First-principles data

Task: estimate the r²SCAN+rVV10 result for La5As4O in I4.
Answer: volume 27 Å³/atom

Q: What does r²SCAN+rVV10 give for CsKSiTeS2 in C2/m?
A: The volume is 33 Å³/atom.

Task: estimate the r2SCAN meta-GGA result for HfTa2Co9 in R-3m.
Answer: volume 13 Å³/atom

Task: estimate the r2SCAN meta-GGA result for Ta2Nb5V in I4/mmm.
Answer: volume 18 Å³/atom